- polar orthorhombic (Pca21) Hf0.5Zr0.5O2 with Al on 3.12% of the cation sites, Ga on 3.12% of the cation sites and compensating vacancies on 1.56% of the O sites, stress-free, one quasi-random Hf15Zr15AlGaO63 cell, uniform polarization reversal through the tetragonal structure: r2SCAN+rVV10 (remark: the tetragonal structure is distorted) mean anion displacement relative to the cations 0.476 angstrom, path-averaged effective charge of an anion -1.96 e
- polar o-ZrO2 with 3.12% of the cations replaced by Ca and 1.56% of the O sites left vacant as compensation, biaxially strained (+2%) (111) film, single Zr31CaO63 SQS, coherent polarization reversal by exchange of the polar and nonpolar spacer layers: r2SCAN+rVV10 mean anion displacement relative to the cations 0.492 angstrom, path-averaged effective charge of an anion -1.97 e
- polar orthorhombic (Pca21) Hf0.5Zr0.5O2 with Ce on 6.25% of the cation sites, (111) film at -1% biaxial strain, one quasi-random Hf15Zr15Ce2O64 cell, uniform polarization reversal with oxygen crossing the cation planes, through Pbcm: r2SCAN+rVV10 mean anion displacement relative to the cations 0.694 angstrom, path-averaged effective charge of an anion -2.04 e
- oxygen-deficient, lanthanum-doped ZrO2 in the polar Pca21 structure (compensating vacancies on 1.56% of O sites, dopants on 6.25% of cation sites and filling adjacent cation layers one by one along the c axis), stress: 0, cell: Zr30La2O63, polarization switching: homogeneous, path: via tetragonal: r2SCAN+rVV10 mean anion displacement relative to the cations 0.566 angstrom, path-averaged effective charge of an anion -1.97 e